We ran derived from ABINIT (r2SCAN) and from the RPA on formation and cohesion (on r2SCAN's orbitals) on PtSe [P42/mmc] and found that its ΔE_f(RPA) − ΔE_f(DFT) is 0.03 eV atom⁻¹.
When HfVF₆ (hafnium vanadium fluoride) [Fm3̄m] is calculated with derived from our DFT code (r2SCAN) and from the RPA on formation and cohesion (on r2SCAN's orbitals), the ΔE_f(RPA) − ΔE_f(DFT) is 0.18 eV atom⁻¹.
We ran derived from our DFT code (r2SCAN) and from the RPA on formation and cohesion (on r2SCAN's orbitals) on Ni₄GeAs [Pnma] and found that its ΔE_f(RPA) − ΔE_f(DFT) is 0.01 eV atom⁻¹.
When Sc₂CrN₃ (scandium chromium nitride) [P3̄m1] is calculated with derived from VASP (r2SCAN) and from the RPA on formation and cohesion (on r2SCAN's orbitals), the ΔE_f(RPA) − ΔE_f(DFT) is 0.14 eV atom⁻¹.
When Cu2IBr [I-42d] is calculated with derived from VASP (r2SCAN) and from the RPA on formation and cohesion (on r2SCAN's orbitals), the ΔE_f(RPA) − ΔE_f(DFT) is -0.13 eV atom⁻¹.
We ran derived from our DFT code (r2SCAN) and from the RPA on formation and cohesion (on r2SCAN's orbitals) on B2 ScCu [Pm3̄m] and found that its ΔE_f(RPA) − ΔE_f(DFT) is 0.00 eV atom⁻¹.
When TiWN₂ (titanium tungsten nitride) [P4/mmm] is calculated with derived from our DFT code (r2SCAN) and from the RPA on formation and cohesion (on r2SCAN's orbitals), the ΔE_f(RPA) − ΔE_f(DFT) is 0.09 eV atom⁻¹.
We ran derived from our DFT code (r2SCAN) and from the RPA on formation and cohesion (on r2SCAN's orbitals) on cubic zinc sulfide and found that its ΔE_f(RPA) − ΔE_f(DFT) is -0.05 eV atom⁻¹.